Simulation summary

Al(CH3)* + H* → Al* + CH4* on the Ru(0001) surface by rev-vdW-DF2 (remark: this method missed its lab check) → activation barrier from the separately adsorbed reactants 1.76 eV
step in which adsorbed MoO(OH)Br2 and adsorbed H react to give adsorbed MoOBr2 and adsorbed H2O on Mo(321) by RPBE//rev-vdW-DF2 (remark: only an estimate, as no saddle converged; further bonds break past the saddle) → activation barrier from the separately adsorbed reactants 1.28 eV
the reaction Rh(CH2CHCHCH2)(Cp)* + O* → Rh(cyclo[CCHCHCHCH])(CH2CHCHCH2)* + OH* on Rh(111) by optB88-vdW//rev-vdW-DF2 (remark: the same calculation in rev-vdW-DF2 missed its lab check) → activation barrier from the separately adsorbed reactants 1.28 eV
step in which adsorbed CCH2CHCCCH2CHC and adsorbed O react to give adsorbed CCHCH2CCCHCHC and adsorbed OH on Ir(111) by rev-vdW-DF2 (remark: this method missed its lab check) → activation barrier from the separately adsorbed reactants 1.20 eV